PBEsol run on NiSi in Pnma, Rh on Ni's site (remark: not checked against measurements) finished: formation energy relative to that of Rh's most stable site (extreme Ni-rich limit, where a native defect costs no energy) = 0.00 eV, formation energy relative to that of Rh's most stable site (extreme Si-rich limit, where a native defect costs no energy) = 0.00 eV, formation energy relative to that of Rh's most stable site (chemical potentials midway between their two extremes) = 0.00 eV
PBEsol run on Mo1 Si2 in I4/mmm, Rh on the Mo site (Rh_Mo) (remark: not checked against measurements) finished: formation energy relative to that of Rh's most stable site (extreme Mo-rich limit, where a native defect costs no energy) = 2.14 eV, formation energy relative to that of Rh's most stable site (extreme Si-rich limit, where a native defect costs no energy) = 0.00 eV, formation energy relative to that of Rh's most stable site (chemical potentials midway between their two extremes) = 0.00 eV
PBEsol run on Si2 Ti1 in Fddd, Rh on the Si site (Rh_Si), a < b < c axis setting (remark: not checked against measurements) finished: formation energy relative to that of Rh's most stable site (extreme Ti-rich limit, where a native defect costs no energy) = 0.00 eV, formation energy relative to that of Rh's most stable site (extreme Si-rich limit, where a native defect costs no energy) = 4.80 eV, formation energy relative to that of Rh's most stable site (chemical potentials midway between their two extremes) = 2.15 eV
RPBE run on Al2 Cu1 in I4/mcm, Rh on the Al site (Rh_Al) (remark: not checked against measurements) finished: formation energy relative to that of Rh's most stable site (extreme Cu-rich limit, where a native defect costs no energy) = 0.55 eV, formation energy relative to that of Rh's most stable site (extreme Al-rich limit, where a native defect costs no energy) = 1.68 eV, formation energy relative to that of Rh's most stable site (chemical potentials midway between their two extremes) = 1.12 eV